- hexagonal-diamond Ge (P63/mmc), (10-10) surface, 6.9 Å film, hydrogen-capped: r2SCAN+rVV10 electron affinity 3.5 eV
- Pb₃SSeTe (P3m1), (11-20) facet, film 10.9 angstroms in thickness: PBEsol electron affinity 4.0 eV
- Zn₃SSeTe (P3m1), (11-20) facet, film 8.1 angstroms in thickness: PBE+D3(BJ) electron affinity 3.4 eV
- Ga₅P₂As₃ (Imm2), (100) facet, film 3.9 angstroms in thickness: WC electron affinity 3.5 eV
- AlAs, film with its surfaces parallel to the (10-10) planes, ca. 14 Å thick, outermost arsenic exchanged for nitrogen: PBEsol electron affinity 3.9 eV
- Na₂KSbS₄ (I-42m), (001) facet, film 7.8 angstroms in thickness: PBE electron affinity 3.5 eV
- AlGaSc₂N₄ (P4/mmm), (110) facet, film 8.7 angstroms in thickness: PBE electron affinity 3.3 eV
- Mg₂SSe (R3m), (11-20) facet, film 18.2 angstroms in thickness: LDA electron affinity 3.6 eV
- α-NaFeO2-type BiKS₂, (11-20) facet, film 6.1 angstroms in thickness: HSE06@PBE electron affinity 3.2 eV
- ZnLiP (F-43m), (110) facet, film 10.2 angstroms in thickness: PBE+D3(BJ) electron affinity 3.0 eV
- AlIn₂ScN₄ (Cm), (010) facet, film 6.8 angstroms in thickness: r2SCAN electron affinity 3.4 eV
- Pb₅S₄Se (R-3m), (11-20) facet, film 4.2 angstroms in thickness: PBE electron affinity 2.9 eV